DFT results

Q: What does transition-state theory on rev-vdW-DF2//r²SCAN+rVV10 give for HfCl4 adsorbed on a full inhibitor layer of C6H6 (bound by C6H6 → C6H6*; 2.5 per nm²), less one molecule per cell, on bare Ru(0001) (1.57 nm² cell) (remark: not checked against measurements; the inhibitors move aside, over an unknown barrier; with estimated vibrations)?
A: The Arrhenius activation energy Ea,des for desorption of the intact molecule, T = 250 °C is 2.20 eV, the log10 of the molecular desorption rate constant in s⁻¹ at 150 °C is -9.3, the log10 of the molecular desorption rate constant in s⁻¹ at 250 °C is -4.2 and the log10 of the molecular desorption rate constant in s⁻¹ at 350 °C is -0.8.

Task: estimate the transition-state theory on rev-vdW-DF2//r²SCAN+rVV10 result for tetrakis(dimethylamido)zirconium adsorbed on a full inhibitor layer of aniline (bound by aniline → C6H6N* + ½ H2; 2.0 per nm²), less one molecule per cell, on bare tungsten(110) (supercell area of 1.48 nm²) (remark: not checked against measurements; with estimated vibrations).
Answer: Arrhenius activation energy Ea,des for desorption of the intact molecule, T = 250 °C 2.28 eV, log10 of the molecular desorption rate constant in s⁻¹ at 150 °C -3.1, log10 of the molecular desorption rate constant in s⁻¹ at 250 °C 2.1 and log10 of the molecular desorption rate constant in s⁻¹ at 350 °C 5.6

Task: estimate the transition-state theory on optB88-vdW//r²SCAN+rVV10 result for pinacolborane adsorbed on amorphous Al2O3 surface bearing 7.2 OH groups per nm² (supercell area of 1.11 nm²) (remark: not checked against measurements; includes a surface proton's move; one patch of a glass that a learned potential made; the slab has a lower form).
Answer: Arrhenius activation energy Ea,des for desorption of the intact molecule, T = 250 °C 1.20 eV, log10 of the molecular desorption rate constant in s⁻¹ at 150 °C 4.1, log10 of the molecular desorption rate constant in s⁻¹ at 250 °C 6.9, log10 of the molecular desorption rate constant in s⁻¹ at 350 °C 8.7 and log10 of the molecular desorption rate constant in s⁻¹ at 450 °C 10.0

Task: estimate the transition-state theory on HSE06-D3(BJ)//r²SCAN+rVV10 result for bis(ethylbenzene)molybdenum adsorbed on a full inhibitor layer of (dimethylamino)trimethylsilane (bound by SiMe3(NMe2) + H* → SiC3H9* + C2H7N; 2.8 per nm²), less one molecule per cell, on amorphous SiO2 surface bearing 4.1 OH groups per nm² (supercell area of 1.45 nm²) (remark: not checked against measurements; one patch of a glass that a learned potential made; the slab has a lower form; with estimated vibrations).
Answer: Arrhenius activation energy Ea,des for desorption of the intact molecule, T = 250 °C 0.83 eV, log10 of the molecular desorption rate constant in s⁻¹ at 150 °C 8.6, log10 of the molecular desorption rate constant in s⁻¹ at 250 °C 10.5 and log10 of the molecular desorption rate constant in s⁻¹ at 350 °C 11.7